Computed values

[PET-OMat-S (machine-learned potential)] GaAl2BSb4 (R3m): formation energy from the elements = 0.11 eV per atom
[PET-MAD-S 1.6+D3(BJ) (machine-learned potential)] InAuTe2 (I-42d): formation energy from the elements = -0.26 eV per atom
[r²SCAN] Sr4SbCl5 (Immm): formation energy from the elements = -2.42 eV per atom
[r²SCAN] C40 VSi2 (P6422): formation energy from the elements = -0.47 eV per atom; vs experiment: formation enthalpy = -30 kcal/mol (298 K)
[SCAN] LiVOsSn (F-43m): formation energy from the elements = -0.29 eV per atom
[HSE] HgInBr (F-43m): formation energy from the elements = -0.44 eV per atom
[HSE] Ga4Ni4Nb3Ta (P-43m): formation energy from the elements = -0.42 eV per atom
[TM] HgPdTi4 (P4/mmm): formation energy from the elements = -0.28 eV per atom
[GGA-PBEsol] TaWAs2 (Imm2): formation energy from the elements = -0.26 eV per atom
[MS-B86bl] TlKSeS (Ima2): formation energy from the elements = -0.61 eV per atom
[HSE] chalcopyrite SnCdAs2: formation energy from the elements = -0.21 eV per atom; vs experiment: formation enthalpy = -60.7 kJ/mol
[DFT-LDA] zincblende MgS: formation energy from the elements = -1.44 eV per atom; vs experiment: MgS (Fm-3m): formation enthalpy = -346 kJ/mol (298.15 K)
[r2SCAN+SOC] GaInPSb (I212121): formation energy from the elements = -0.27 eV per atom
[HSE] In6NP4As (R3): formation energy from the elements = -0.21 eV per atom
[r²SCAN] AlCuPdIr (F-43m): formation energy from the elements = -0.53 eV per atom
[r²SCAN] RuAgCu2 (Pmm2): formation energy from the elements = 0.37 eV per atom
[GGA-PBEsol] TiZr2MoN4 (Cmmm): formation energy from the elements = -1.50 eV per atom
[HSE] CuNiY (P-6m2): formation energy from the elements = -0.29 eV per atom
[N12] Al3B2P4Sb (R3m): formation energy from the elements = -0.04 eV per atom
[DFT-LDA] SbPO2F6 (P-1) (remark: doubtful: it includes the strain energy of another functional's geometry): formation energy from the elements = -2.49 eV per atom
[HSE] InAg2Zr (F-43m) (remark: doubtful: it includes the strain energy of another functional's geometry): formation energy from the elements = -0.09 eV per atom
[r²SCAN] Be2Zn2STe3 (Pm): formation energy from the elements = -0.60 eV per atom
[r²SCAN] AgPt2Sc (P4/mmm): formation energy from the elements = -0.81 eV per atom
[r²SCAN] CoSnCl5F (P1): formation energy from the elements = -1.25 eV per atom
[OFR2] ZrSn2 (Fddd): formation energy from the elements = -0.46 eV per atom
[r2SCAN+rVV10] Al2Te5 (Cmc21): formation energy from the elements = -0.38 eV per atom
[optPBE-vdW] AuYBa2O6 (Fm-3m): formation energy from the elements = -2.35 eV per atom
[PET-OMat-S (machine-learned potential)] Ti5Rh3 (P4/mmm): formation energy from the elements = -0.65 eV per atom
[GAM] MoTaCN (P-3m1): formation energy from the elements = 0.16 eV per atom
[PET-OMAD-S (machine-learned potential)] AuPt2Ru (P4/mmm): formation energy from the elements = 0.04 eV per atom
[PET-OMAD-S (machine-learned potential)] HgCd3S3Te (R3m): formation energy from the elements = -0.44 eV per atom
[GGA-PBEsol] LuSr2AsO6 (C2/m): formation energy from the elements = -2.70 eV per atom